First-principles data

Calculations on a Cl–F defect pair (Cl(O)–F(i)) in monoclinic ZrO2 (P21/c) (charge -1, spin 1/2, on the O site with 3 Zr at a mean 2.09 Å, about C1 symmetry, nucleus: Zr with 6 O at 2.12 to 2.30 Å and 1 Cl at 2.48 Å, with the most spin) with DD-PBE0 on HSE06 geometries (remark: not checked against measurements) yield an e²qQ/h (⁹¹Zr) of -27.4 MHz. Calculations on Al on Hf's site next to Al on Zr's site in HfZrO4 (Pc) (polar orthorhombic phase, Hf and Zr in alternate (001) planes, charge -1, spin 1/2, about C1 symmetry, nucleus: Zr with 7 O at 2.01 to 2.40 Å, 2.4 Å from the atom with the most spin) with HSE (remark: this charge is never the stable one) yield an e²qQ/h (⁹¹Zr) of -51.9 MHz, an electric field gradient asymmetry parameter of 0.43, a Voronoi atomic spin population ρ of -0.007 electrons, a s-projected spin magnetization within the atom's PAW sphere of -0.001 electrons and a d-orbital spin population in the atom's PAW sphere of -0.005 electrons.